Calculated properties

formula  case  functional  remark  result
InGaZnO₄ in a low-density amorphous state at 4.75 g/cm³  O atom (bonded to 2 Ga and 1 Zn; 2.91 Å from the defect) at an O vacancy (charge 0; the missing O was bonded to 1 In, 1 Ga and 1 Zn; nearest metals In at 1.7 Å, Ga at 1.7 Å, Zn at 2.4 Å, Ga at 3.0 Å and Zn at 3.7 Å)  r2SCAN  not checked against measurements; a learned potential made the glass; with the core hole its sign may differ  O 1s binding energy shift in the initial-state approximation, relative to the O mean in the pristine film 0.44 eV; initial-state O 1s core-level binding energy shift relative to the same atom in the defect-free structure -0.03 eV
trimethylsilyl-passivated SiO₂ (101) surface (α-cristobalite model) with 2.4 ≡Si-O-SiMe3 and 2.4 OH per nm²  etch step (*O)Si(CH3)3 + HF(g) → *OH + SiF(CH3)3(g) (HF breaking the last Si-O back bond), 1.63 nm^2 surface supercell  RPBE//r²SCAN+rVV10  not checked against measurements  adsorption energy E_ads prior to reaction, with negative values for exothermic adsorption 0.02 eV; ΔE_r from isolated reactants to desorbed products -1.51 eV; lowest reaction energy found among the sites, separated reactants to separated products -1.61 eV; energy of the adsorbed products relative to the separated reactants, before desorption -1.34 eV; reaction energy of the product desorption step -0.17 eV